| Crystal | Symmetry | Case | Functional | Remark | Result |
|---|---|---|---|---|---|
| Ruddlesden-Popper O4Sr2Ti | - | point defect Gd_Sr, 1 in every 10 substituted | HSE06 | doubtful | net spin magnetization integrated over the cell 6.5 μ_B; largest atomic spin magnetic moment 6.937 μ_B |
| TaWS3Se | Cm | sheet, 1 layer | r²SCAN+D3(BJ) | - | cleavage energy E_cl 0.47 J m⁻² |
| CuPt | Pmc21 | (110)-oriented surface, 4.5 Å slab | PBEsol | doubtful | density of states N(E) averaged over approximately E_F ± 0.2 eV 0.827 states/eV per atom |
| Mg2Ga | P31c | In substituting for Ga (site 1 of 2), 1 in 18 | OFR2 | doubtful: the cells may differ in a second way, such as a distortion that only some of them made, so their differences needn't come from the stated change | substitutional energy 0.41 eV |
| Ag3AuC8K4 | Fmmm | - | PBEsol | - | enthalpy of mixing ΔH_mix from the P42/mmc end members KAgC2 and KAuC2 -0.396 meV per atom |
| AlAs4In7P4 | Pm | point defect Va_In× (site 7 of 7), simulation box of 32 atoms | r2SCAN | - | mean outward NN displacement Δr around the defect -0.041 Å; largest displacement of a host atom 0.515 Å |
| Ag3In3Zn | P63/mmc | (0001)-oriented surface, 6.7 Å slab | PBEsol | - | work function Φ 4.26 eV |
| Sn7Si9 | Cm | neutral Si vacancy (site 4 of 9), 48-atom cell, Si-rich | r²SCAN+rVV10 | doubtful: it includes the strain energy of another functional's geometry | formation enthalpy -0.10 eV |
| La2NiO6Pt | C2/m | point defect Cu_Ni, 1 in every 4 substituted | PBEsol | not the ground state | net spin magnetization integrated over the cell 7 μ_B; largest atomic spin magnetic moment 1.451 μ_B |
| Al2SiZr | I4/mmm | (100)-oriented surface, 7.7 Å slab | PBEsol | - | computed band gap 0.00 eV |
| Hf2Pd2Au | Cmcm | (110) surface, 9.3 Å film | PBEsol | - | work function Φ 3.83 eV |
| CNTiZr | P4mm | point defect H_C (next to 5 Ti and 1 Zr), 1 in every 8 substituted | PBEsol | - | substitutional energy 0.39 eV |
| O2ScSn | R-3m | point defect As_Sn, 1 in every 7 substituted | r²SCAN+rVV10 | - | substitutional energy 0.86 eV |
| α-cristobalite GeO2 | - | (101)-oriented surface, 12.3 Å slab | HSE06 | - | electron affinity (EA) 4.54 eV |
| GeHfV | P4/nmm | (100)-oriented surface, 3.7 Å slab | r²SCAN+SOC | doubtful: it includes the strain energy of another functional's geometry | γ_surf 2.48 J m⁻² |
| ZrReS4 | - | neutral Re-on-Zr antisite in a sheet, 36-atom cell | HSE06 | doubtful | work function Φ 5.76 eV |
| Hf4Ir4Co2Ni2Al3Ga | Fmm2 | - | PBEsol | - | E_f -0.77 eV per atom |
| Zn2SnGeP4 | I-4 | Cu substituting for Zn (site 2 of 2), 6.25% Cu | r²SCAN+rVV10 | - | computed max. energy gap near E_F 1.271 eV; computed highest occupied to lowest unoccupied eigenvalue gap 0.000 eV |
| F6K2Zr | C2/c | (010)-oriented surface, 11.4 Å slab | LDA | - | electron affinity (EA) 1.73 eV |
| AlP3 | - | (10-11) film, about 10 Å thick, with In for the outermost Al | HISS | - | computed smallest valence-to-conduction band gap at the same k-point 1.915 eV |
| SSe | P212121 | point defect N_S (site 2 of 2), 1 in every 16 substituted | DD-r²SCANH | - | computed max. energy gap near E_F 1.671 eV; computed highest occupied to lowest unoccupied eigenvalue gap 1.671 eV; net spin magnetization integrated over the cell 1 μ_B; largest atomic spin magnetic moment 0.376 μ_B |
| CoGeTa | F-43m | point defect Ir_Co, 1 in every 8 substituted | r2SCAN | - | cell length a 5.708 Å; ⟨d_NN⟩ (dopant site, 8-fold coordination) 2.546 Å; relative change in volume per atom 2.388 % |
| Al4CoPt2 | R-3m | (0001)-oriented surface, 20.3 Å slab | PBEsol | doubtful | work function Φ 4.22 eV |
| Rb2Ag2ZrSe2Te2 | C2 | - | r2SCAN | - | cell length a 6.404 Å; length of lattice vector b 14.51 Å; unit-cell parameter c 6.395 Å |
| Ag2Ca3Zn | P4/mmm | (110)-oriented surface, 5.1 Å slab | r²SCAN+SOC | - | density of states N(E) averaged over approximately E_F ± 0.2 eV 0.774 states/eV per atom |
| BMg3N3 | P63/m | (0001)-oriented surface, 4.5 Å slab | PBEsol | - | γ_surf 0.78 J m⁻² |
| In2AlNAs2 | P3m1 | (11-20) surface, 5.9 Å film | HSEsol | - | computed smallest valence-to-conduction band gap at the same k-point 1.330 eV |
| AlMn2Si | P4/mmm | (110)-oriented surface, 4.1 Å slab | PBEsol | - | work function Φ 4.79 eV |
| Al3PtRu4Ti2 | R3m | - | PBEsol | - | E_f -0.85 eV per atom |
| Mg2ZnO3 | - | (001) film, about 13 Å thick ({100} on the underlying cubic axes), with Cd for the outermost Zn | BLYP | - | electron affinity (EA) 2.10 eV |
| Rh6VW | P-6m2 | point defect Va_Rh× (site 1 of 2), 24-atom cell, μ_i = μ_i(pure element) | r2SCAN | - | formation enthalpy 2.59 eV |
| Ti2NiAl | I4/mmm | - | MEAM (force field) | - | volume 14.5 Å^3/atom |